Calculated properties

Compound; Symmetry; Case; Method; Remark; Result
interstitial oxygen close to the interface between HfO2 and GaN(0001); -; 1.0 Å into the amorphous HfO2 from interface 1, the Ga face, (0001), of GaN against HfO2, bonded to 2 Ga + 1 N at charge +2, bonded to 1 Ga + 2 Hf at charge -2; r2SCAN meta-GGA; "one site in one model; includes a wider rearrangement of the stack; the defect moves or rebonds away from this site; not converged with the cell's size; the same calculation in HSE06 missed its lab check"; E_t − E_v (0/-2), GaN 0.35 eV
melt-quenched amorphous InGaZnO4 (quench rate 3 K/ps); -; "Ga atom (with a share of the trapped electrons; neighbours O at 1.88, 1.89 and 1.92 Å; nearest metal Ga at 2.60 Å; 1.68 Å from the defect) at an O vacancy with one H 3.7 Å away (charge -1; as H on metal; the missing O was bonded to 1 In, 1 Ga and 2 Zn; the metals nearest to the vacant site are Ga at 1.2 Å, Ga at 1.7 Å, Ga at 2.8 Å, Zn at 3.0 Å and In at 3.3 Å)"; r²SCAN ΔSCF; "not checked against measurements; a learned potential made the glass; it may ionize in a larger cell; metals trap two of the electrons, and in HSE06 such forms are almost never as stable as charge +1; without the cell's charged background, about 0.2 eV higher per unit of positive charge"; Ga 2p core-level shift (CLS) from the mean Ga binding energy in the pristine film -0.95 eV
a-In-Ga-O (cation ratio In:Ga = 1:1); -; "In atom (bonded to 6 O; 2.86 Å from the defect) at an O vacancy holding two H (charge +2; as one H on metal and a hydroxyl; the missing O was bonded to 2 In and 2 Ga; nearest metals Ga at 2.0 Å, In at 2.3 Å, Ga at 2.3 Å, In at 3.0 Å and In at 3.3 Å)"; HSE06 on r²SCAN geometries; "such values missed their lab check, which had only other elements; a learned potential made the glass"; ¹¹⁵In C_Q 113 MHz
otherwise H-covered Ge(001)-2×1; -; "band of the antisymmetric stretch of H bonded to B and Ge (mixed with the symmetric stretch of H bonded to B and Ge; one mode per cell) at the reacting site after the step B2H6(g) → BH3* + BH3(g) (at the two atoms of one dimer (bare Ge and bare Ge)), 2.6 nm² cell"; DFT (PBEsol); "not checked against measurements; the product may have lower forms; rough, from few k-points"; sum of the two in-plane components of the infrared intensity per cell 210 km/mol
CuInP2S6-type monolayer of CuBiP2Se6 at the transition state of uniform reversal with its dipole like the polar form's; -; up-polarized, external out-of-plane field D/ε0, positive upward, fixed geometry; r²SCAN+rVV10; not checked against measurements; "energy relative to its polar form at -2 V/nm 67.70 meV per 10-atom cell; energy relative to its polar form at -1 V/nm 70.89 meV per 10-atom cell; energy relative to its polar form at -0.4 V/nm 72.86 meV per 10-atom cell; energy relative to its polar form at 0 V/nm 74.20 meV per 10-atom cell; energy relative to its polar form at 0.4 V/nm 75.55 meV per 10-atom cell; energy relative to its polar form at 1 V/nm 77.61 meV per 10-atom cell"
single Ru atom adsorbed on the Cl-passivated Si(100)-2×1 surface with one Cl per dimer atom; -; not restricted to non-reactive adsorption; DFT (PBEsol); "the same calculation in r2SCAN+rVV10 missed its lab check; an atom lies within the surface; it reacts with the surface, and a lower structure may well be missing"; E_bind vs. free atom (> 0 if bound) 6.36 eV
LaCl3(10-10); -; reaction La* + 3 Cl* + 2 C2H6(g) → La vacancy + LaCl(C2H5)2(g) + 2 HCl(g) at a top La atom (originally bonded to 8 Cl), 1.96 nm² cell; HSE06-D3(BJ)//r²SCAN+rVV10; r2SCAN+rVV10 missed its lab check on which materials etch; overall ΔE per removed atom 10.37 eV
GaN; -; complex of substitutional P on the N site and substitutional S on the N site, charge state +1; r2SCAN meta-GGA; -; "Bader charge of one Ga atom 3.7 Å from the defect center (2nd highest of 3 distinct values at that distance) 1.55 e; Bader charge of one Ga atom 3.7 Å from the defect center (highest of 3 distinct values at that distance) 1.63 e; mean QTAIM charge q(N) of 4 atoms 4.3 Å from the centre of the defect -1.60 e; Bader atomic charge at a single N site (distance to defect centre: 4.9 Å) -1.60 e"
InF3(01-12); -; "ligand transfer F* + AlCl(CH3)2 → Cl* + AlF(CH3)2, which hands Cl to a top In atom (originally bonded to 6 F; already with 2 Cl in place of as many F), 1.17 nm² cell"; rev-vdW-DF2//r²SCAN+rVV10; "r2SCAN+rVV10 missed its lab check on barriers; no saddle was found; the ligand ends on another atom"; ΔE‡ relative to the adsorbed state 1.73 eV
clean AlSb(110); -; "reaction PH3(g) → PH2* + H* (dissociative adsorption; PH2 goes to the Al atom and H to the Sb atom) at two bonded surface atoms (bare Al and bare Sb), 1.61 nm² cell"; r²SCAN+rVV10; -; "P-Al bond length of the newly formed bond in the product 2.34 Å; H-Sb bond length of the newly formed bond in the product 1.78 Å"
galena (PbS); Fm-3m; Cu on Pb's site; r²SCAN+rVV10 with HSE06 band edges + a hydrogenic model with r²SCAN's band mass; "spin-orbit coupling matters here, and is left out; less sure for a partly filled d or f shell; this method missed its lab check"; "charge-state transition level (-/0) referenced to the VBM 0.00 eV; charge-state transition level (-/0) under the CBM 0.80 eV"
amorphous SiO2 with 4.1×10¹⁴ F atoms/cm²; -; "etch step (*O)SiF3 + Cl(g) → *O• + SiClF3(g) (Cl• breaking the last Si-O back bond, from the Si side; once the site has reacted with 1 HF), bonded neighbors of one Si in the initial state: F (1.56 Å), F (1.56 Å), F (1.57 Å), O (1.60 Å), lateral cell area 1.45 nm²"; r²SCAN+rVV10; "not checked against measurements; one patch of a glass that a learned potential made; one site of one small amorphous model; the surface is metastable, as it has a lower form"; desorption energy of the volatile product 0.47 eV
hydroxylated α-Al2O3(0001), with 15.3 bridging OH per nm²; -; band of the Si-O stretch of O bonded to two Al and Si (one mode per cell) at the reacting site before the step O-H* + O-SiMe2(NMe2)* → (O)2SiMe2* + HNMe2 (earlier: SiMe2(NMe2)2 binds at O-H and loses NMe2 as HNMe2), 1.4 nm² cell; rev-vdW-DF2; such values missed their lab check in r2SCAN+rVV10; harmonic frequency ω 887 cm⁻¹
8-formula-unit SrHfO3 perovskite supercell with 1 Zn substituted for Sr; -; stress-free, space group Pm, pseudocubic axes a ≤ b ≤ c; DFT (PBEsol); "not checked against measurements; includes local shifts around the defects"; "mean polar off-centring of hafnium along the a axis 0.022 Å; b component of the average Hf polar displacement 0.000 Å; average polar shift of Hf in the c direction 0.050 Å; polarization P from ionic displacements and formal charges 13.5 μC cm⁻²"
baddeleyite-type HfO2; -; complex of substitutional Sc on the Hf site and substitutional Si on the Hf site, charge -2, C1 symmetry, local vibrational mode: the highest of 2, mainly a stretch of O-Si; PBEsol at r²SCAN's lattice; its lab check passed, but had no case like this; harmonic frequency ω 857 cm⁻¹
reaction Al(N(CH3)2)2(Me-amd)* → Al(N(CH3)2)2* + Me-amd* on Al-terminated Ni2Al3(10-11); -; Me-amd: N,N'-dimethylacetamidinate; harmonic transition-state theory on r²SCAN+rVV10//rev-vdW-DF2; "the same calculation in rev-vdW-DF2 missed its lab check on barriers; the barrier may be far too high, as the path may not begin at the reactant's lowest pose; no saddle, as the path falls straight to the products"; "decadic logarithm of the forward rate coefficient in s⁻¹ at 200 °C 8.0; decadic logarithm of the forward rate coefficient in s⁻¹ at 300 °C 9.0; decadic logarithm of the forward rate coefficient in s⁻¹ at 400 °C 9.7; base-10 logarithm of the per-site reverse rate constant in s⁻¹ at 300 °C and unit coverages 4.1; log10 of the reaction probability per gas-surface collision at 300 °C 0.0"
Al7N8Sc; Cm, #8; substitutional Cd on the Sc site, ordered phase of the alloy; DD-RSH-CAM; this charge state isn't settled; "nearest-neighbor Cd-N distance (charge state -1) 2.15 Å; Cd displacement from the ideal lattice site, charge state -1 0.07 Å"
wurtzite AlN; P63mc; C on N's site next to Ge on Al's site, charge -1, spin 1/2, about Cs symmetry, nucleus: N with 3 Al at 1.86 to 1.87 Å and 1 Ge at 2.05 Å, 2.05 Å from the atom with the most spin; r²SCAN on HSE06 geometries; this charge is never the stable one; "e²Qq/h (¹⁴N) 1.23 MHz; local spin population from Voronoi analysis 0.126 electrons"
the gas-phase abstraction Sc(N(CH3)2)3 + Cl → Sc(CH3NCH2)(N(CH3)2)2 + HCl; -; -; ωB97X-D3(BJ); -; "Hirshfeld partial charge on the Sc atom of the first product 0.60 e; new Cl–H bond length in the second product 1.28 Å; Mayer bond order of the new Cl-H bond in the second product 0.99; Hirshfeld charge on Cl in the second product -0.13 e"
vacant Al site near the boundary between Al2O3 and Al0.25Ga0.75N(0001); -; 4.1 Å into the Al0.25Ga0.75N from interface 2 (N-face (000-1) Al0.25Ga0.75N against Al2O3), site bonded to 4 N; HISS; "one site in one model; the defect moves or rebonds away from this site; not converged with the cell's size; the same calculation in HSE06 missed its lab check"; E_t − E_v (+4/+3), Al0.25Ga0.75N 0.85 eV
amorphous In-Ga-Zn oxide (In:Ga:Zn = 3:1:1); -; "O atom (bonded to 2 In and 2 Zn; to 2 In and 1 Zn without the defect; 3.25 Å from the defect) at an O vacancy with one H 3.6 Å away (charge -1; as H on metal; the missing O was bonded to 2 In and 1 Zn; the metals nearest to the vacant site are In at 1.6 Å, In at 2.1 Å, In at 2.2 Å, Zn at 2.6 Å and Zn at 3.1 Å)"; r2SCAN meta-GGA; "such values missed their lab check; a learned potential made the glass; it may ionize in a larger cell; metals trap two of the electrons, and in HSE06 such forms are almost never as stable as charge +1"; "C_Q(¹⁷O) 2.22 MHz; η_Q 0.35"
interstitial Ag atom in organosilicate glass (SiCOH) with CH3:Si = 1:1; -; charge state 0, averaged over the lowest-energy site in each cell; HSE06 on r²SCAN geometries; "not checked against measurements; the glass is a bond-switching model"; insertion energy relative to an isolated Ag atom 0.09 eV
B2Hf; P6/mmm, #191; substitutional Na on the Hf site; r2SCAN meta-GGA; -; "partial charge on sodium from Bader analysis 0.79 e; local magnetic moment on Na 0 μ_B; relaxation volume ΔV_rel 0.9 Å^3; minimum Na-B distance 2.51 Å; minimum Na-Hf distance 3.12 Å"
adsorbate-free Al(111); -; "surface Al atom (bonded to 6 Al, and to C of the adsorbate; 0.5 Å above the adsorbate-free surface's top heavy atom) beside the adsorbed product of the step Pt(MeCp)Me3 → Pt(MeCp)Me2* + Me*, surface coverage 0.91 nm⁻²"; RPBE ΔSCF on r²SCAN+rVV10 geometries; "its lab check passed, but had no case like this; the product may have lower forms"; "Al 2p3/2 BE (vs. E_F, one-point calibration to experiment) 72.59 eV; Al 2p3/2 BE shift from the substrate signal -0.06 eV"
the gas-phase oxidative addition Pt(CH3)2(cod) + HBr → PtH(CH3)2(cod)Br; -; cod: 1,5-cyclooctadiene; r²SCAN-D4//ωB97X-D3(BJ); the same calculation in ωB97M-V missed its lab check on activation energies; activation enthalpy at 298 K relative to the separated reactants on the singlet surface 52.8 kJ mol⁻¹
SiH2Cl on the Si-terminated tetragonal WSi2(112) surface at an initial F coverage of 12.1 atoms/nm²; -; slab area 1.24 × 10⁻¹⁴ cm² per cell; RPBE//rev-vdW-DF2; "the same calculation in rev-vdW-DF2 missed its lab check on clean surfaces; the surface itself rearranges; the layer rearranges into a higher form than its reference, and a lower one may exist; the layer has a lower arrangement that the search missed; the search may have missed a lower arrangement of the layer; may include a further rebuilding of the surface"; "formation energy referenced to gas-phase SiH4, HCl and H2 -0.18 eV; adsorption energy difference from the bare surface (positive if weaker) 1.03 eV"
HfO4Zr; Pc, #7; substitutional S on the O site, at an O site coordinated by 2 Hf and 1 Zr (mean distance 2.11 Å), magnetic moment 0 μB in charge state +4 and 1 μB in charge state +3, metastable configuration in charge state +4; HSE06 hybrid DFT; "it has rearranged away from the named sites; one charge is never the lowest (negative U); such values missed their lab check"; "Franck–Condon shift d_FC in charge state +4, from the geometry of charge state +3 2.18 eV; Huang-Rhys parameter for charge state +4, from the relaxed geometry of charge state +3 44; ħΩ (charge +4, +4/+3 configuration coordinate) 47 meV; Franck–Condon shift d_FC in charge state +3, from the geometry of charge state +4 1.79 eV; Huang-Rhys parameter for charge state +3, from the relaxed geometry of charge state +4 53; ħΩ (charge +3, +4/+3 configuration coordinate) 30 meV"
B4Ta3; Immm, #71; -; r2SCAN meta-GGA; not checked against measurements; "PDOS_Ta-s(E_F)/ΣPDOS(E_F) 1 %; Ta p contribution to the projected density of states at the Fermi level 1 %; PDOS_Ta-d(E_F)/ΣPDOS(E_F) 81 %; PDOS_B-s(E_F)/ΣPDOS(E_F) 1 %; B p contribution to the projected density of states at the Fermi level 17 %"
solid AlBi(tBu)3(Et)3; -; P21/c molecular crystal with 4 formula units in the primitive unit cell; r²SCAN-D4//rev-vdW-DF2; the same calculation in rev-vdW-DF2 missed its lab check on differences between like compounds; "static-lattice sublimation energy 111.2 kJ mol⁻¹; enthalpy of sublimation at 298 K, estimated as the static sublimation energy minus 2RT 106.2 kJ mol⁻¹; D4 term of the sublimation energy excluding zero-point and thermal effects 76.7 kJ mol⁻¹"
gaseous SbMe2(iPr); -; name: isopropyldimethylantimony; binary-encounter-Bethe (BEB) theory on Hartree-Fock orbitals with an ωB97M-V threshold; this method missed its lab check; peak total electron-impact ionisation cross-section 18.8 Å²
CdMg3Te4; P-43m, #215; interstitial Cl, ordered phase of the alloy; r²SCAN+rVV10; the guest may have taken a host atom's site; nearest-neighbor Cl-Mg distance (charge state +1) 2.47 Å
an O dangling bond (backed by one Si) with added H near the interface of SiO2 on Si(111) (model 2); -; 0.7 Å into the amorphous SiO2 from interface 2; HSE06 hybrid DFT; "one site in one model; a lower structure may be missing; this method missed its lab check"; defect passivation energy with chemical potentials set by H2 molecules (Fermi energy at Si midgap, negative if exothermic) -2.06 eV